Computed values

K4P2PdS8 (No. 2)
functional: r2SCAN+rVV10
energy release (−ΔE) on reactive uptake of O2: 5.41 eV per molecule
first-step gravimetric O2 capacity: 8.3 %

Bi3RbTe6Tl2 (No. 164)
functional: r2SCAN+rVV10
energy release (−ΔE) on reactive uptake of O2: 3.72 eV per molecule
first-step gravimetric O2 capacity: 1.5 %

HfS3Sn (No. 62)
functional: r2SCAN+rVV10
energy release (−ΔE) on reactive uptake of O2: 7.21 eV per molecule
first-step gravimetric O2 capacity: 4.1 %

ordered W0.5Mo0.5Te2 (No. 187)
functional: DFT (r2SCAN)
remark: the crystal is unstable
energy release (−ΔE) on reactive uptake of O2: 6.13 eV per molecule

AsFeTe (No. 14)
functional: r2SCAN+rVV10
remark: the crystal is unstable
energy release (−ΔE) on reactive uptake of O2: 6.26 eV per molecule

Tl3VO4 (thallium(I) orthovanadate) (No. 44), species: O2
functional: DFT (r2SCAN)
energy release (−ΔE) on reactive uptake of O2: 1.36 eV per molecule
first-step gravimetric O2 capacity: 2.2 %

K2GeSe3 (P-1)
functional: r2SCAN+rVV10
energy release (−ΔE) on reactive uptake of O2: 4.60 eV per molecule
first-step gravimetric O2 capacity: 2.3 %

lautite (CuAsS) (Pnma)
functional: DFT (r2SCAN)
energy release (−ΔE) on reactive uptake of O2: 4.11 eV per molecule
first-step gravimetric O2 capacity: 10.9 %

Er2Ni2In (P4/mbm)
functional: DFT (r2SCAN)
remark: the crystal is unstable
energy release (−ΔE) on reactive uptake of O2: 12.16 eV per molecule

Li4MoO5 (No. 2)
functional: DFT (r2SCAN)
energy release (−ΔE) on reactive uptake of O2: 0.00 eV per molecule
energy release (−ΔE) on reactive uptake of CO2: 1.66 eV per molecule
first-step gravimetric O2 capacity: 0.0 %
first-step gravimetric CO2 capacity: 21.6 %

K2CuAs (Cmcm)
functional: r2SCAN+rVV10
energy release (−ΔE) on reactive uptake of O2: 6.69 eV per molecule
first-step gravimetric O2 capacity: 7.4 %